Calculated properties

formula & case & theory & remark & result \\
\hline
Ag at the (10$\bar{1}$3)[1$\bar{2}$10] symmetric tilt grain boundary of hcp Ru & substituting for Ru 3.6 Å from the boundary plane, one solute atom per 0.67 nm² & r2SCAN & this method missed its lab check & segregation energy ΔE$_{seg}$ from a bulk Ru substitutional site (negative if bound) -0.16 eV \\
Ni at the Ru(0001)/O-terminated α-quartz SiO$_2$(0001) coincidence interface & one solute atom per 0.82 nm², matched at 13:4 surface cells, rotated by 13.9°, SiO2 strained by -0.9% and -0.9% & PBEsol & not checked against measurements; an idealized interface, with no sites tried inside the SiO2 & segregation energy at the preferred site with respect to the substitutional position in bulk Ru (negative = exothermic) -0.04 eV \\